First-principles data

orthorhombic Ti4Ru3Pt [Pmmm]
functional: DFT (r2SCAN)
ωp: 3.93 eV
Fermi velocity vF (rms): 3.21 ×10⁵ m/s
resistivity–mean free path product (ρλ): 11.6 ×10⁻¹⁶ Ω m²
lowest plasma frequency ωp: 3.12 eV
max. plasma freq.: 4.46 eV
ρλ product along the best axis: 9.47 ×10⁻¹⁶ Ω m²

tetragonal Rh3IrZn2 [P4/mmm]
functional: DFT (r2SCAN)
ωp: 5.46 eV
Fermi velocity vF (rms): 4.41 ×10⁵ m/s
resistivity–mean free path product (ρλ): 8.29 ×10⁻¹⁶ Ω m²
lowest plasma frequency ωp: 4.15 eV
max. plasma freq.: 6.01 eV
ρλ product along the best axis: 6.94 ×10⁻¹⁶ Ω m²

tetragonal LaAuGa5 [P4/mmm]
functional: DFT (r2SCAN)
ωp: 5.33 eV
Fermi velocity vF (rms): 7.84 ×10⁵ m/s
resistivity–mean free path product (ρλ): 14.5 ×10⁻¹⁶ Ω m²
lowest plasma frequency ωp: 4.10 eV
max. plasma freq.: 5.85 eV
ρλ product along the best axis: 12.3 ×10⁻¹⁶ Ω m²

hexagonal Nb2Fe3Ru [P63/mmc]
functional: DFT (r2SCAN)
ωp: 2.05 eV
Fermi velocity vF (rms): 1.54 ×10⁵ m/s
resistivity–mean free path product (ρλ): 19.5 ×10⁻¹⁶ Ω m²
lowest plasma frequency ωp: 1.75 eV
max. plasma freq.: 2.55 eV
ρλ product along the best axis: 12.9 ×10⁻¹⁶ Ω m²

tetragonal Ag2SnBi [P4/mmm]
functional: DFT (r2SCAN)
ωp: 7.04 eV
Fermi velocity vF (rms): 11.0 ×10⁵ m/s
resistivity–mean free path product (ρλ): 11.5 ×10⁻¹⁶ Ω m²
lowest plasma frequency ωp: 6.47 eV
max. plasma freq.: 7.31 eV
ρλ product along the best axis: 10.5 ×10⁻¹⁶ Ω m²

hexagonal Hf3PtAl3Ge2 [P-62m]
functional: DFT (r2SCAN)
ωp: 3.16 eV
Fermi velocity vF (rms): 3.44 ×10⁵ m/s
resistivity–mean free path product (ρλ): 19.3 ×10⁻¹⁶ Ω m²
lowest plasma frequency ωp: 2.29 eV
max. plasma freq.: 3.51 eV
ρλ product along the best axis: 16.3 ×10⁻¹⁶ Ω m²

trigonal SrYIrO6 [P-31c]
functional: DFT (r2SCAN)
ωp: 0.95 eV
Fermi velocity vF (rms): 1.03 ×10⁵ m/s
resistivity–mean free path product (ρλ): 59.5 ×10⁻¹⁶ Ω m²
lowest plasma frequency ωp: 0.82 eV
max. plasma freq.: 1.17 eV
ρλ product along the best axis: 39.7 ×10⁻¹⁶ Ω m²

Zn4In [Cmcm]
functional: DFT (r2SCAN)
ωp: 8.74 eV
Fermi velocity vF (rms): 12.6 ×10⁵ m/s
resistivity–mean free path product (ρλ): 8.59 ×10⁻¹⁶ Ω m²
lowest plasma frequency ωp: 7.81 eV
max. plasma freq.: 9.58 eV
ρλ product along the best axis: 7.58 ×10⁻¹⁶ Ω m²